DFT results

Task: estimate the r2SCAN+rVV10 result for Ti-site co-substituted SrTiO3 perovskite (1 Al + 1 Nb, 4-f.u. cell) (lowest-energy config. found, stress = 0, SG P4/m, pseudocubic a ≤ b ≤ c) (remark: this method missed its lab check; omits the quantum motion that keeps real SrTiO3 non-polar).
Answer: soft-mode frequency along a 97 cm-1, soft-mode frequency along b 97 cm-1, soft-mode frequency along c 89 cm-1, soft-mode share of the ionic permittivity along a 0.58, soft-mode share of the ionic permittivity along b 0.58 and soft-mode share of the ionic permittivity along c 0.89